Calculated properties

Q: What does r2SCAN give for the 24 non-hydroxyl O atoms (those within 4 Å of the defect) at an O vacancy with two H 2.2 and 4.7 Å away (charge +2; as one H on metal and a hydroxyl; the missing O was bonded to 2 In, 1 Ga and 1 Zn; the metals nearest to the vacant site are Zn at 2.0 Å, Ga at 2.1 Å, In at 2.5 Å, In at 2.9 Å and Ga at 3.2 Å) in In-Ga-Zn oxide (amorphous, 1:2:1 metal atomic ratio) (remark: not checked against measurements; a learned potential made the glass; without the cell's charged background, about 0.2 eV higher per unit of positive charge)?
A: The initial-state ⟨EB(defect) − EB(no defect)⟩ for the O 1s level of the same atoms is 0.13 eV.

Task: estimate the r2SCAN result for the 19 non-hydroxyl O atoms (those within 4 Å of the defect) at an O vacancy holding two H (charge +2; as one H on metal and a hydroxyl; the missing O was bonded to 2 Ga and 2 Zn; nearest metals Ga at 1.7 Å, Ga at 2.3 Å, Zn at 2.4 Å, Zn at 2.5 Å and Ga at 3.5 Å) in amorphous GaZnO_x (Ga/Zn = 2/1) (remark: not checked against measurements; a learned potential made the glass; without the cell's charged background, about 0.2 eV higher per unit of positive charge).
Answer: initial-state ⟨EB(defect) − EB(no defect)⟩ for the O 1s level of the same atoms 0.21 eV